Calculated properties

Calculations on an O atom (bonded to 3 Si at 1.72 to 1.83 Å; 4.4 Å from the defect's centre; 3.5 Å into the amorphous SiO2 from the interface at the C face (000-1) of 4H-SiC) at an O vacancy (charge +2; 4.3 Å into the amorphous SiO2 from the interface at the C face (000-1) of 4H-SiC) in a stack of nitrided SiO2 on the polar faces of 4H-SiC with HSE06 ΔSCF (remark: atoms' shifts narrowly missed their lab check; one small model of the interface; atoms move off their sites) yield an O 1s core-level shift relative to the same atom in the defect-free structure of 3.42 eV.
With HSE, we obtain for O-site N near the a-HfO2/a-InGa3Zn2O8 interface (4-coordinated site (all Hf) in amorphous HfO2, 5.5 Å away from interface 1) (remark: one site in one model; a metastable level; includes a wider rearrangement of the stack; not converged with the cell's size; this method missed its lab check; includes rebonding) a ΔQ (+4/+3) of 13.1 amu^½ Å.
With transition-state theory on PBEsol with r2SCAN+rVV10's prefactor, we obtain for an individual Ga adatom on the (2×1) reconstruction of Si(100) with all dimer atoms singly H-terminated (remark: the same calculation in r2SCAN+rVV10 missed its lab check on barriers; only a scale, as the barrier is under 3 kT) a Γ_hop per path in the easiest direction at 25 °C of 6.7e+11 s⁻¹, a Γ_hop per path in the easiest direction at 100 °C of 8.2e+11 s⁻¹, a Γ_hop per path in the easiest direction at 250 °C of 1e+12 s⁻¹ and a Γ_hop per path in the easiest direction at 400 °C of 1.2e+12 s⁻¹.
With GGA-PBEsol, we obtain for V at the coincidence interface of Ru(0001) with β-Si3N4(0001) (one solute per 1.58 nm² of interface, lattice-matched at 25:3 surface cells with a 30° twist, mismatch strain of 2.6% and 2.6% taken up by Si3N4) (remark: the same calculation in r2SCAN missed its lab check; an idealized interface, with no sites tried inside the Si3N4; the fracture surfaces are metastable; includes a transfer of charge that parted faces wouldn't have) a Rice-Wang embrittlement energy per solute atom, signed negative for embrittlers and positive for cohesion enhancers, solute ending up on the Si3N4 fracture surface of 0.84 eV.
With rev-vdW-DF2, we obtain for the reaction Ir(CO)* → Ir* + CO* on Al/Ir-terminated IrAl(110) precovered with 6.8 Al(CH3) per nm² (1.02 nm² cell) (remark: this method missed its lab check on clean surfaces' barriers; the barrier may be too high, as the path starts above the reactants' lowest state) a barrier height from the adsorbed reactant to the transition state of 2.93 eV and a change in transition-state energy from the clean surface, with both energies relative to the gas of -0.09 eV.
Calculations on the recoil ejection of H from the surface of AlN(0001) terminated by NH2 on 75 % and NH3 on 25 % of the top-layer Al atoms (T = 0 K, cell area A = 1.00 nm², E_recoil = 5.737 eV, outward and ⊥ surface, outermost H bound to 1 surface N, single trajectory) with r2SCAN molecular dynamics yield an atomic-sphere-projected spin magnetic moment of the hydrogen at 1.71 fs into the trajectory of 0.00 μB, an atomic-sphere-projected spin magnetic moment of the hydrogen at 3.93 fs into the trajectory of 0.00 μB, an atomic-sphere-projected spin magnetic moment of the hydrogen at 7.95 fs into the trajectory of 0.31 μB, an atomic-sphere-projected spin magnetic moment of the hydrogen at 14.23 fs into the trajectory of 0.36 μB, an atomic-sphere-projected spin magnetic moment of the hydrogen at 21.11 fs into the trajectory of 0.38 μB and an atomic-sphere-projected spin magnetic moment of the hydrogen at 28.25 fs into the trajectory of 0.38 μB.
Calculations on the O_N-V_N associate in β-Si3N4 (space group #176) (at N sites with 3 Si neighbors (average 1.73 Å) and 3 Si neighbors (average 1.74 Å), spin moment 0 μB in the 0 charge state and 1 μB in the -1 charge state, with the 0 charge state in a metastable structure) with DD-r2SCAN (remark: such values missed their lab check) yield an E_rel (q = 0, from the q = -1 geometry) of 0.99 eV, a S (q = 0, from the q = -1 geometry) of 28, a 1D effective phonon energy ħΩ, charge 0, 0/-1 CCD of 30 meV, an E_rel (q = -1, from the q = 0 geometry) of 1.33 eV, a S (q = -1, from the q = 0 geometry) of 34 and a 1D effective phonon energy ħΩ, charge -1, 0/-1 CCD of 35 meV.
Calculations on an O atom (bonded to 3 Hf at 1.97 to 2.27 Å; 3.6 Å into the amorphous HfO2 from the SiO2/HfO2 interface nearest the channel's lower face) in a stack of HfO2/SiO2 on Si0.5Ge0.5(001) strained to Si with HSE (remark: one small model of the interface; the alloy is an ordered stand-in) yield a net charge on O from ground-state IAO population analysis of -0.74 e.
Calculations on Cl_i in ZrB2 (space group #191) (lowest-energy site, Cl coordinated by 2 B, Cl from HCl with H2 released) with RPBE on rescaled r2SCAN geometries (remark: not checked against measurements) yield a heat of solution without zero-point correction of 12.00 eV and a zero-point-corrected dissolution energy (zero-point term from r²SCAN) of 12.05 eV.
Calculations on gaseous Ga(CF3) (name: (trifluoromethyl)gallium) with G0W0@ωB97X-D3(BJ)//ωB97X-D3(BJ) (remark: not checked against measurements) yield a binding energy of occupied level 8, counted from the highest, with levels of like energy grouped of 22.6 eV, a binding energy of occupied level 9, counted from the highest, with levels of like energy grouped of 27.3 eV, a binding energy of occupied level 10, counted from the highest, with levels of like energy grouped of 37.2 eV and a binding energy of occupied level 11, counted from the highest, with levels of like energy grouped of 39.6 eV.
Calculations on an In atom (bonded to 5 O; 3.61 Å from the defect) at interstitial H (charge +1; as a hydroxyl; nearest metals In at 2.7 Å, In at 2.7 Å, In at 2.8 Å, Ga at 3.0 Å and Ga at 3.4 Å) in amorphous InGaO_x (In/Ga = 1/1) with LAK on r2SCAN geometries (remark: such values missed their lab check, which had only other elements; a learned potential made the glass) yield a ¹¹⁵In quadrupole coupling C_Q (eQV_zz/h) of 244 MHz.
With LAK with a full core hole on r2SCAN geometries, we obtain for an O atom (neighbours In at 2.11 Å (which has 6 O), In at 2.16 Å (6 O), In at 2.21 Å (6 O), Zn at 2.22 Å (5 O)) in amorphous oxide with a metal composition of In:Ga:Zn = 3:2:1 (pristine structure from quench run 6, 1 eV line broadening, absolute energy scale set by the measured peak of ZnO) (remark: such values missed their lab check; a learned potential made the glass) a leading-edge position of the O K-edge XAS at σ_abs = 0.25 Mb of 531.39 eV, an O K-edge absorption centroid position in the 528–548 eV window of 538.26 eV, an oxygen K-edge absorption peak energy (1st of 4 peaks) of 532.9 eV, an energy of the 2nd of 4 maxima in the oxygen K-edge X-ray absorption spectrum of 536.1 eV, an E_peak (O K-edge absorption, peak 3 of 4) of 538.1 eV and an energy of the 4th of 4 peaks in the oxygen K-edge X-ray absorption spectrum of 540.5 eV.
With HSE06 ΔSCF on r2SCAN+rVV10 geometries, we obtain for an O atom (bonded to H and C) of intact adsorbed HCOOH on bare In0.5Ga0.5As(110) (coverage 0.69 per nm²) (remark: not checked against measurements; the alloy is an ordered stand-in; less sure, as electrons probably drifted into a level that the hole pulls down) a BE(O 1s) − BE(O 1s of O bonded to H and C in gaseous HCOOH) of -1.72 eV.
Calculations on Fe_Mg in ordered Mg0.5Zn0.5Se (space group #115) (ordered phase of the alloy) with DD-RSH-CAM (remark: this method missed its lab check on levels) yield an emission FWHM at 300 K for electron capture in charge state +1 of 0.33 eV.
Calculations on the F_O-Ge_Zr associate in monoclinic ZrO2 (charge 0, spin 1/2, on the O site with 3 Zr at a mean 2.09 Å, about C1 symmetry, nucleus: Zr with 7 O at 2.06 to 2.28 Å, 3.74 Å from the atom with the most spin) with r2SCAN on HSE06 geometries (remark: this charge is never the stable one) yield a ⁹¹Zr nuclear quadrupole coupling constant (NQCC) of -20.6 MHz and a Voronoi spin population of the atom of 0.005 electrons.
With DD-PBE0 on HSE06 geometries, we obtain for the N_O-V_Mg associate in MgO (charge +1, spin 1, about Cs symmetry, nucleus: Mg with 5 O at 1.94 to 2.16 Å and 1 N at 2.17 Å, 2.17 Å from the atom with the most spin) an e²qQ/h for ²⁵Mg of 3.81 MHz and a Voronoi spin population of the atom of 0.024 electrons.